| Crystal | Case | Method | Remark | Bond dissociation energy at 0 K [eV] |
|---|---|---|---|---|
| removal of NCO from gaseous BCl2(NCO) to leave BCl2 | - | ωB97M-V//ωB97X-D3(BJ) | not checked against measurements | 5.75 |
| gas-phase dissociation CoCp(C2H4) → Co(C2H4) + Cp | - | ωB97M-V//ωB97X-D3(BJ) | not checked against measurements; a ground state's spin is unsure; spin-contaminated | 3.97 |
| gas-phase bond fission of GaFBr2 yielding GaBr2 + F | - | r²SCAN-D4//ωB97X-D3(BJ) | not checked against measurements | 5.04 |
| the gas-phase dissociation AlCl3(AsH3) → AlCl2(AsH3) + Cl | - | CCSD(T)//ωB97X-D3(BJ) | not checked against measurements | 5.18 |
| gas-phase bond fission of SiHCl3 yielding SiCl3 + H | - | PBE0-D3(BJ)//ωB97X-D3(BJ) | not checked against measurements | 3.68 |
| gas-phase dissociation ZnMeCl → ZnCl + CH3 | - | B2GP-PLYP-D3(BJ)//ωB97X-D3(BJ) | not checked against measurements | 3.12 |
| the gas-phase dissociation AlCl(OH) → Al(OH) + Cl | - | CCSD(T)//ωB97X-D3(BJ) | not checked against measurements | 2.95 |
| gas-phase bond fission of Ga(SiCl3)Cl2 yielding Ga(SiCl3)Cl + Cl | - | r²SCAN-D4//ωB97X-D3(BJ) | not checked against measurements | 4.16 |
| gas-phase dissociation InMe3(py) → InMe3 + pyridine | py: pyridine | r²SCAN-D4//ωB97X-D3(BJ) | not checked against measurements | 0.75 |
| gas-phase bond fission of MnCl(CO)5 yielding Mn(CO)5 + Cl | - | PBE0-D3(BJ)//ωB97X-D3(BJ) | not checked against measurements | 3.06 |
| gas-phase dissociation W(NtBu)2(NMe2)2 → W(NtBu)(NMe2)2 + NtBu | - | ωB97M-V//ωB97X-D3(BJ) | not checked against measurements | 5.30 |
| the gas-phase dissociation TaOI → TaI + O | - | PBE0-D3(BJ)//ωB97X-D3(BJ) | not checked against measurements; a ground state's spin is unsure | 8.12 |
| gas-phase dissociation RuCp(allyl)(CO) → Ru(allyl)(CO) + Cp | - | r²SCAN-D4//ωB97X-D3(BJ) | not checked against measurements | 4.16 |
| gas-phase dissociation Si2H5(NiPr2) → SiH3SiH2NCH(CH3)2 + iPr | parent molecule: (diisopropylamino)disilane | ωB97M-V//ωB97X-D3(BJ) | not checked against measurements | 3.42 |
| gas-phase bond fission of AlHFCl yielding AlFCl + H | - | ωB97M-V//ωB97X-D3(BJ) | not checked against measurements | 3.66 |
| gas-phase bond fission of RuH2(CO)4 yielding RuH(CO)4 + H | - | PBE0-D3(BJ)//ωB97X-D3(BJ) | not checked against measurements | 2.93 |
| removal of NO from gaseous Rh(CO)(NO) to leave Rh(CO) | - | r²SCAN-D4//ωB97X-D3(BJ) | not checked against measurements | 2.90 |
| gas-phase dissociation SiH(NMe2)3 → SiH(NMe2)2 + NMe2 | - | PBE0-D3(BJ)//ωB97X-D3(BJ) | not checked against measurements | 3.90 |
| gas-phase bond fission of MoO2Cl(OH) yielding MoO2(OH) + Cl | - | ωB97M-V//ωB97X-D3(BJ) | not checked against measurements | 4.18 |
| the gas-phase dissociation CH2SiH3 → SiH2CH2 + H | parent molecule: silylmethyl radical | ωB97M-V//ωB97X-D3(BJ) | not checked against measurements | 2.38 |
| gas-phase dissociation AsCl2(SMe) → AsCl(SMe) + Cl | - | PBE0-D3(BJ)//ωB97X-D3(BJ) | not checked against measurements | 3.19 |
| gas-phase bond fission of TiOI2 yielding TiOI + I | - | ωB97M-V//ωB97X-D3(BJ) | not checked against measurements; unsure, as CCSD(T) disagrees | 2.71 |
| gas-phase dissociation GeH3(NEt2) → GeH3 + NEt2 | - | ωB97M-V//ωB97X-D3(BJ) | not checked against measurements | 2.92 |
| gas-phase bond fission of PtOCl yielding PtO + Cl | - | B2GP-PLYP-D3(BJ)//ωB97X-D3(BJ) | not checked against measurements; a ground state's spin is unsure | 3.05 |